Calculated properties

ordered RuP0.5As0.5 (010) [Pmc21, no. 26], 19.4 Å thick layer / PBE / workfunction 4.18 eV
Nb, (110) film, about 9 Å thick, with Au for the outermost Nb / LDA / workfunction 5.03 eV
AgHf2 (100) [I4/mmm, no. 139], 4.8 Å thick layer / PBE / workfunction 3.68 eV
ordered Hf0.5Zr0.5N (001) [I41/amd, no. 141], 6.8 Å thick layer / rev-vdW-DF2 / workfunction 2.61 eV
Ga4NiZn (100) [C2/m, no. 12], 13.3 Å thick layer / PBEsol / workfunction 4.34 eV
hcp Mg (0001), 5.2 Å thick layer / PBEsol / workfunction 3.81 eV; vs measured: work function 3.86 eV (hcp, (0001) face)
GeSiW (110) [I4mm, no. 107], 4.6 Å thick layer / revPBE / workfunction 4.62 eV
Cd2SSe [R-3m], (11-20) surface, 5.9 Å film / PBEsol / workfunction 5.03 eV
CoPdGe [P4/nmm], (100) surface, 8.9 Å film / optB88-vdW / workfunction 4.66 eV
PdNiGe [P4/nmm], (100) surface, 9.1 Å film / PBE / workfunction 4.63 eV
HfS2Se2Sn, neutral missing Hf atom (v(Hf)) in a sheet, 36-atom simulation cell / PBEsol / workfunction 5.91 eV
TaNb2CN2 [Immm], (010) surface, 4.4 Å film / r²SCAN+rVV10 / workfunction 3.15 eV
B1 InN (110), 16.5 Å thick layer / PBEsol / workfunction 4.49 eV
La2Ni2In [P4/mbm], (100) surface, 11.3 Å film / PBEsol / workfunction 2.73 eV
L10 CoPt (101), 13.1 Å thick layer / PBEsol / workfunction 5.34 eV
InPb4Te5 (100) [I4/mmm, no. 139], 4.5 Å thick layer / r²SCAN+SOC / workfunction 4.08 eV